dissociation of adsorbed Al(CH3)Br2 into Al(CH3)Br* and Br* on Al-terminated Al3Ta(110)
functional: rev-vdW-DF2
Al-Br distance in the transition state (breaking bond): 4.94 Å
magnitude of the transition state's imaginary frequency (rigid slab): 14 cm-1
net Bader charge on the adsorbate in the transition state: -1.05 e
zero-point correction to the forward barrier: -0.01 eV

Ru at the Σ19 (116)[1-10] STGB in bcc Mo, one solute per 0.61 nm² of GB, occupying the Mo site that is most compressed
functional: DFT-r2SCAN
remark: this method missed its lab check
segregation energy from a substitutional site in bulk Mo (negative if bound): -1.17 eV

Ta(NMe2)5 adsorbed on α-quartz SiO2(0001) with 9.7 geminal silanols per nm², coverage 0.70 per nm², intact
functional: HSE06-D3//r2SCAN+rVV10
remark: the same calculation in r2SCAN+rVV10 missed its lab check
adsorption energy (negative if bound): -0.76 eV

5-layer stack of BN in Ab Ca Bc Ca Ab stacking, sites labeled bottom to top, uppercase for anions and lowercase for cations
functional: r2SCAN+rVV10
remark: not checked against measurements
mean electrostatic potential at layer 2's atoms minus layer 1's (from the bottom): -93.9 mV
electron transfer upward from layer 1 to layer 2: 2.94 ×10¹² cm⁻²
mean electrostatic potential at layer 3's atoms minus layer 2's (from the bottom): -118.7 mV
electron transfer upward from layer 2 to layer 3: 3.25 ×10¹² cm⁻²
mean electrostatic potential at layer 4's atoms minus layer 3's (from the bottom): 118.7 mV
electron transfer upward from layer 3 to layer 4: -3.25 ×10¹² cm⁻²

H3PO4-mediated hydrolytic Si-O cleavage of Si(OH)3-OB(OH)2 (a cluster representing borosilicate glass) in water, extra explicit waters: 3, etchant: 1 M, mechanism: associative
functional: r2SCAN-D4/SMD//B3LYP-D4
remark: this method missed its lab check
Gibbs energy of the product complex relative to the separated reactants (25 °C): 15.2 kJ/mol

O_i in a-InGaZnO4, at a site where it rests at charge 0 as a peroxide ion, with O bonded to Ga at 1.99 Å, Zn at 2.06 Å, In at 2.30 Å, and O bonded to Zn at 1.99 Å, Zn at 2.20 Å
functional: HISS
remark: a learned potential made the glass; not checked against measurements, and a related check on crystals missed; a single hole may be bound too weakly; one site in one model
transition level below conduction band (0/-1): 1.23 eV
transition level below conduction band (-1/-2): 2.26 eV
transition level above valence band (0/-1): 2.04 eV
transition level above valence band (-1/-2): 1.01 eV

stepped Ir(211) with one Ir atom at a depth of 2.2 Å replaced by As
functional: r2SCAN+rVV10 on rescaled rev-vdW-DF2 geometries
remark: the same calculation in rev-vdW-DF2 missed its lab check on pure metals
substitution energy (As taken from gaseous AsH3 minus 3/2 H2, Ir returned to solid Ir): 0.49 eV
segregation energy (from the like site 4.6 Å deep, negative if this site is favored): -0.52 eV

β-Si3N4 (space group P63/m), P on Si's site, net spin 0 μB at charge -1 and 1 μB at charge -2
functional: DFT-HSE06
remark: it has rearranged away from the named sites; one charge is never the lowest (negative U); such barriers missed their lab check, and real ones can be far lower
classical capture barrier from the configuration-coordinate curves (electron capture at charge -1): 0.27 eV